First-principles data

crystal, space group, system, method, result, lab value
rhombohedral Na₂InHf₂O₂N₃, R3̄m, -, HSE06, E_form -1.6 eV atom⁻¹, -
trigonal BiAlTeO₆, P3̄1c, -, r2SCAN, modulus of elasticity in shear 78 GPa; Young's modulus of elasticity 200 GPa, -
hexagonal Ca₂PtInGaAs₃, P6̄m2, -, r²SCAN+rVV10, cell volume per atom 24 Å³/atom, -
TaNbN2, P-6m2, -, "r²SCAN, from the Fermi surface", direction-averaged plasma frequency 1.08 eV, -
monoclinic Ag₂Zn₂GeSiTe₆, P2₁, -, r2SCAN, crystallographic density D_x 5.41 g/cm3; formation energy with respect to competing phases 45 meV per atom; cohesion energy 2.79 eV atom⁻¹, -
(110) orthorhombic Ga₂Al₅P₅S₃ surface, Pmc2₁, -, r2SCAN, surface energy γ 0.7 J m-2, -
orthorhombic Tb₂Ni₆ZnAl₈Si, Cmmm, -, r2SCAN, modulus of elasticity in shear 84 GPa; Young's modulus of elasticity 207 GPa, -
tetragonal BeGaBO₄, I4̄, -, HSE06, calculated band-gap energy 6.0 eV, -
orthorhombic Li₂BaTe₂, Pnma, -, "r²SCAN with the gap of HSE06, with independent particles", "k (film, λ = 532 nm) 0.00; film refractive index at 532 nm 2.58", -
YAu8Sc7S16, R-3m, -, r²SCANh, optical permittivity ε_opt 6.40; frequency of the softest optical mode at the Brillouin-zone center 18 1/cm; highest Γ-point phonon frequency including LO–TO splitting 431 1/cm, -
La3SbO3, C2/c, -, r2SCAN, crystallographic density D_x 5.70 g/cm3; formation energy with respect to competing phases -27 meV per atom; cohesion energy 6.37 eV atom⁻¹, -
(112̄0) rhombohedral La₁₆Al₁₅SbO₄₈ surface, R3, -, r2SCAN, surface energy γ 1.3 J m-2, -
(132) tetragonal ordered Mg₀.₂Cd₀.₈S surface, I4̄, -, r²SCAN+rVV10, surface energy γ 0.6 J m-2, -
Be2MnTe3, Imm2, -, r²SCAN+rVV10, modulus of elasticity in shear 27 GPa; Young's modulus of elasticity 70 GPa, -
orthorhombic BNH, Cmcm, -, HSE06, calculated direct gap E_g^dir 5.46 eV, -
(202̄1) hexagonal LuGa₃ surface, P6₃/mmc, -, r2SCAN, workfunction 4.1 eV, -
orthorhombic AlAsO₄, Cmmm, temperature: 300, r2SCAN, "largest principal value of the r2SCAN BTE lattice thermal conductivity tensor at 300 K 69.25 W m⁻¹ K⁻¹; mean κ_lat at 300 K with no phonon–isotope scattering (r2SCAN phonon BTE) 49.05 W m⁻¹ K⁻¹; τ_4ph⁻¹/τ_tot⁻¹ for heat-carrying modes (r2SCAN-BTE, T = 300 K) 3.4 %; cutoff MFP giving half of the total lattice thermal conductivity at 300 K by the BTE with the r2SCAN meta-GGA 67.3 nm; r2SCAN phonon thermal conductivity in the a direction at 300 K from Boltzmann transport theory 25.66 W m⁻¹ K⁻¹; κ_lat,b (300 K, BTE, r2SCAN) 51.95 W m⁻¹ K⁻¹", -
delta3-MoN, -, -, r²SCAN+rVV10, crystallographic density D_x 9.15 g/cm3; formation energy with respect to competing phases 22 meV per atom; cohesion energy 5.99 eV atom⁻¹; density of states at the Fermi energy 0.33 per eV per atom, MoN (hexagonal): density 9.2 g/cm³ (298 K)
hexagonal ThS, P6₃/mmc, -, r2SCAN, calculated band-gap energy 0.0 eV, "ThS (Fm-3m): band gap 0 eV (a metal, no gap)"
(101̄1) 9R-BaRuO₃ surface, -, -, r2SCAN, surface energy γ 0.8 J m-2, -
CdS, P63/mmc, -, HSE06, calculated band-gap energy 2.1 eV, "CdS (greenockite, P63mc): band gap 2.4 eV"
orthorhombic Ti₃SnO₈, Immm, -, r2SCAN, modulus of elasticity in shear 110 GPa; Young's modulus of elasticity 285 GPa, -
NbSbO4, Pna21, -, r2SCAN, E_form -2.3 eV atom⁻¹, -
MnV5O12, P2/c, -, r²SCAN+U, net spin moment 0.4 μB per atom, -